Simulation summary

Crystal, Symmetry, Theory, Real part of the relative permittivity at 633 nm, Dielectric loss factor ε″ at 633 nm wavelength
orthorhombic BaRuSi, "Cmcm, no. 63", r2SCAN+rVV10, 4.8, 7.7
hexagonal Ta2AlB6, "P6/mmm, no. 191", DFT (r2SCAN), -0.28, 23
orthorhombic Sc2Mn5B4, "Fmmm, no. 69", DFT (r2SCAN), 1.7, 21
tetragonal Ba2RhPd3Sb4, "P-4m2, no. 115", DFT (r2SCAN), -3.6, 9.4
orthorhombic Cr2MnSi, "Immm, no. 71", DFT (r2SCAN), 16, 33
tetragonal Hf5Ga2Bi, "I4/mcm, no. 140", DFT (r2SCAN), 4.5, 16
Ba2MgAg2, P4/mbm, DFT (r2SCAN), -8.8, 8.3
hexagonal BaCu3Zn2, "P6/mmm, no. 191", DFT (r2SCAN), -13, 9.0
tetragonal HfVPd6, "P4/mmm, no. 123", DFT (r2SCAN), 19, 39
monoclinic Ti2TaW6, "C2/m, no. 12", DFT (r2SCAN), -1.7, 25
trigonal Pd2In2Al, "P-3m1, no. 164", DFT (r2SCAN), 0.62, 18
Ti2NiRu, P4/mmm, DFT (r2SCAN), 9.0, 24
monoclinic Li4Cd, "C2/m, no. 12", DFT (r2SCAN), -12, 2.8
tetragonal La2MgIn9, "P4/mmm, no. 123", DFT (r2SCAN), -26, 23
orthorhombic YMg2Rh, "Cmcm, no. 63", DFT (r2SCAN), -3.2, 15
cubic CrMnCoGe, "F-43m, no. 216", DFT (r2SCAN), 15, 27